## C interstitial near the SiO2/4H-SiC(11-20) interface, 4.6 Å into the amorphous SiO2 from interface 2, bonded to 1 O + 1 Si at charge +2, bonded to 1 O + 2 Si at charge -2
hybrid DFT (HSE06) results
remark: one site in one model; a metastable level; includes a wider rearrangement of the stack; its rebonding leaves an atom further out short of a bond; not converged with the cell's size; this method missed its lab check
+2/+1 trap level above the valence band edge of 4H-SiC: 1.69 eV
EC − ε(+2/+1) of 4H-SiC: 1.45 eV
thermodynamic charge-state transition energy (+2/+1) measured from the valence band top of amorphous SiO2: 3.90 eV
energy from the +2/+1 transition level up to the amorphous SiO2 CBM: 3.58 eV